formula & system & functional & remark & areal density of O(film)–Zr(electrode) contacts [per nm²] & smallest interatomic separation between film-side O and electrode-side Zr [angstrom] & avg. contact length, film O to electrode Zr [angstrom] & interfacial density of contacts between film Zr and electrode Zr atoms [per nm²] & minimum separation between Zr atoms of the film and Zr atoms of the electrode [angstrom] & mean interatomic distance for film–electrode Zr···Zr contacts [angstrom] \\
\hline
short-circuited ZrB₂(0001)/Pca2_1-ZrO₂(001)/ZrB₂(0001) heterostructure with each electrode terminated by its Zr plane & 8 cation planes thick, AlB2-type ZrB2 strained to fit the film, abrupt single-domain model, polarization counted from cubic fluorite, at the interface that the polarization points toward & r2SCAN+rVV10 & not checked against measurements; the film became distorted at an interface; the film reconstructed here & 22.5 & 2.22 & 2.31 & 25.0 & 3.08 & 3.52 \\